Computed values

SnSi3 (space group P-6m2) by DFT (LDA) -> density of electronic states g(E) within roughly 0.2 eV on either side of the Fermi level 0.117 states/eV per atom
NbAuAl (space group P-6m2) by DFT-HSE06 -> density of electronic states g(E) within roughly 0.2 eV on either side of the Fermi level 0.460 states/eV per atom, average band velocity magnitude at EF 3.284 10⁵ m/s
V3HfC4 (space group Pmm2) by v2-sregTM -> density of electronic states g(E) within roughly 0.2 eV on either side of the Fermi level 0.523 states/eV per atom
W4Ta (space group R-3m), +2% biaxial (11-20) strain at constant perpendicular cell length by DFT (LDA) -> density of electronic states g(E) within roughly 0.2 eV on either side of the Fermi level 0.405 states/eV per atom
V2TiTaN4 (space group Pmm2) by DFT-HSE06 -> density of electronic states g(E) within roughly 0.2 eV on either side of the Fermi level 0.389 states/eV per atom
AuMgNaF6 (space group P312) by vdW-DF-C09 (remark: doubtful: a missing or small moment may come from starting with too little spin, or none) -> density of electronic states g(E) within roughly 0.2 eV on either side of the Fermi level 1.091 states/eV per atom
AlZn4 (space group Cmmm) by GAM (remark: doubtful: it relaxed to a cell whose proportions differ from the given one's by over 8%) -> density of electronic states g(E) within roughly 0.2 eV on either side of the Fermi level 0.265 states/eV per atom
In3CoBa (space group Pm-3m) by SOGGA (remark: doubtful) -> density of electronic states g(E) within roughly 0.2 eV on either side of the Fermi level 0.535 states/eV per atom
Ca3Zn (space group Pm-3m), on the lattice of Ca3Mg by r²SCAN-L -> density of electronic states g(E) within roughly 0.2 eV on either side of the Fermi level 1.115 states/eV per atom
GaRu3 (space group Fm-3m), same cell size and shape as Fe3Ga by DFT-HSE06 -> density of electronic states g(E) within roughly 0.2 eV on either side of the Fermi level 0.899 states/eV per atom, average band velocity magnitude at EF 2.322 10⁵ m/s
Rh4TiIn3 (space group P4/mmm) by DFT-HSE06 -> density of electronic states g(E) within roughly 0.2 eV on either side of the Fermi level 0.343 states/eV per atom, arithmetic mean of the Voigt and Reuss shear moduli 71.64 GPa, Hill-averaged Young's modulus 190.1 GPa, C11 266.8 GPa, C12 131.6 GPa, C13 154.6 GPa
Ni2ZrP2 (space group P-3m1) by WC -> density of electronic states g(E) within roughly 0.2 eV on either side of the Fermi level 0.742 states/eV per atom
Sn3Se4Te2 (space group P3m1), P = 2 GPa by r²SCAN+D3(BJ)-ATM+SOC -> density of electronic states g(E) within roughly 0.2 eV on either side of the Fermi level 0.163 states/eV per atom
NiCo4 (space group Immm), biaxial ε∥ = +2.4%, (100) plane by DFT-HSE06 -> density of electronic states g(E) within roughly 0.2 eV on either side of the Fermi level 0.260 states/eV per atom, spin polarization near the Fermi level -4.51 %, maximum local spin moment 2.213 Bohr magnetons, E_strained − E_unstrained -1.506 meV per atom, average of the two in-plane principal stresses (tension taken as positive) 6.454 GPa
ZnAu2Pd2 (space group I4/mmm) by DFT-PBEsol -> density of electronic states g(E) within roughly 0.2 eV on either side of the Fermi level 0.265 states/eV per atom, arithmetic mean of the Voigt and Reuss shear moduli 47.69 GPa, Hill-averaged Young's modulus 131.3 GPa, C11 225.8 GPa, C12 135.9 GPa, C13 166.3 GPa
Sn2Co2Ge (space group P-3m1) by DFT (LDA) -> density of electronic states g(E) within roughly 0.2 eV on either side of the Fermi level 0.621 states/eV per atom
ruthenium monosilicide (space group Pnma) by DFT-PBEsol -> density of electronic states g(E) within roughly 0.2 eV on either side of the Fermi level 0.657 states/eV per atom
Co4Ru3Ni (space group C222) by optPBE-vdW -> density of electronic states g(E) within roughly 0.2 eV on either side of the Fermi level 1.474 states/eV per atom, spin polarization near the Fermi level -12.96 %, maximum local spin moment 1.214 Bohr magnetons
VW2C2Si (space group Cm) by DFT (LDA) -> density of electronic states g(E) within roughly 0.2 eV on either side of the Fermi level 0.546 states/eV per atom
RhIr2 (space group Immm), same cell size and shape as Ir2Ni by LAK -> density of electronic states g(E) within roughly 0.2 eV on either side of the Fermi level 0.839 states/eV per atom, average band velocity magnitude at EF 6.038 10⁵ m/s
Mo3W2Nb (space group Amm2) by DFT-r2SCAN -> density of electronic states g(E) within roughly 0.2 eV on either side of the Fermi level 0.448 states/eV per atom, orientationally averaged unscreened plasma frequency 7.375 eV, orientationally averaged ρλ figure of merit 8.266 10⁻¹⁶ Ω m²
Nb7Cu (space group P4/mmm) by DFT-HSE06 -> density of electronic states g(E) within roughly 0.2 eV on either side of the Fermi level 0.728 states/eV per atom
AlCuIrNb (space group F-43m) by MN15-L -> density of electronic states g(E) within roughly 0.2 eV on either side of the Fermi level 0.179 states/eV per atom, average band velocity magnitude at EF 1.653 10⁵ m/s
InPd3Mg3 (space group R-3m) by r²SCAN+SOC -> density of electronic states g(E) within roughly 0.2 eV on either side of the Fermi level 0.350 states/eV per atom